{"formula": "BaCN2", "sg": "R-3c", "case": "no spin", "xc": "r²SCAN", "density [g/cm³]": 3.68, "cohesive energy [eV/atom]": 5.69, "expt.": "BaCN2 (orthorhombic, Pn21a or Pnma): density = 3.11 g/cm³ (single crystal, X-ray density, X-ray diffraction)"}
{"formula": "K15In7Ir8O30", "sg": "P-1", "xc": "r²SCAN", "density [g/cm³]": 6.93, "energy above competing phases [meV/atom]": 42, "cohesive energy [eV/atom]": 4.28}
{"formula": "Sr6Bi3O", "sg": "Cmc2_1", "xc": "r²SCAN+rVV10", "density [g/cm³]": 4.96, "energy above competing phases [meV/atom]": 147, "cohesive energy [eV/atom]": 3.58, "states at Fermi level [per eV per atom]": 0.40}
{"formula": "La6RuGa2", "sg": "P-62m", "xc": "r²SCAN", "density [g/cm³]": 6.81, "cohesive energy [eV/atom]": 4.36, "states at Fermi level [per eV per atom]": 0.934}
{"formula": "Ba3Ir2O9", "sg": "R-3c", "xc": "r²SCAN", "density [g/cm³]": 7.65, "energy above competing phases [meV/atom]": -27, "cohesive energy [eV/atom]": 5.19}
{"formula": "Sc8ThN9", "sg": "P-3m1", "xc": "r²SCAN", "density [g/cm³]": 5.53, "energy above competing phases [meV/atom]": 62, "cohesive energy [eV/atom]": 6.58, "states at Fermi level [per eV per atom]": 0.07}
{"formula": "CsPd2Cu4P2", "sg": "P4/mmm", "xc": "r²SCAN", "density [g/cm³]": 6.48, "cohesive energy [eV/atom]": 3.75, "states at Fermi level [per eV per atom]": 0.284}
{"formula": "Ga4SnSe7", "sg": "Pc", "xc": "r²SCAN+rVV10", "density [g/cm³]": 4.97, "energy above competing phases [meV/atom]": -4, "cohesive energy [eV/atom]": 3.52, "expt.": "density = 5.009 g/cm³ (monoclinic, single crystal, X-ray density)"}
{"formula": "Mg2SeS", "sg": "Pmc2_1", "xc": "r²SCAN", "density [g/cm³]": 2.73, "energy above competing phases [meV/atom]": 15, "cohesive energy [eV/atom]": 3.78}
{"formula": "Ru16Si16H", "sg": "I4/mmm", "case": "spin polarization neglected", "xc": "r²SCAN", "density [g/cm³]": 8.58, "cohesive energy [eV/atom]": 5.95, "states at Fermi level [per eV per atom]": 0.126}
{"formula": "Nb3Se2", "sg": "I4/mmm", "xc": "optB86b-vdW", "density [g/cm³]": 7.45, "energy above competing phases [meV/atom]": 24, "states at Fermi level [per eV per atom]": 0.40}
{"formula": "La8Ti7SnRuSb7O48", "sg": "P312", "xc": "r²SCAN", "density [g/cm³]": 5.54, "energy above competing phases [meV/atom]": 14, "cohesive energy [eV/atom]": 5.91}
{"formula": "AgZnGaSe3", "sg": "Cm", "xc": "r²SCAN+rVV10", "density [g/cm³]": 5.58, "energy above competing phases [meV/atom]": 21, "cohesive energy [eV/atom]": 3.26}
{"formula": "LaTi3Ta3N10", "sg": "Amm2", "xc": "r²SCAN", "density [g/cm³]": 7.69, "energy above competing phases [meV/atom]": 84, "cohesive energy [eV/atom]": 6.70}
{"formula": "CaTbFe2Si4", "sg": "Pm", "xc": "PBEsol", "density [g/cm³]": 5.45, "states at Fermi level [per eV per atom]": 0.48}
{"formula": "Sr2PtO3", "sg": "Imm2", "xc": "r²SCAN+rVV10", "density [g/cm³]": 7.64, "energy above competing phases [meV/atom]": 70, "cohesive energy [eV/atom]": 5.36}